{"compound": "dissociation of adsorbed AlBr2 into adsorbed AlBr and Br on Mo(321)", "method": "harmonic transition-state theory on rev-vdW-DF2", "remark": "this method missed its lab check on barriers; no saddle, as the path falls straight to the products; a reactant or product has no intact minimum", "common logarithm of the rate constant of the back reaction in s⁻¹ per site, at 300 °C and unit coverages": 5.5}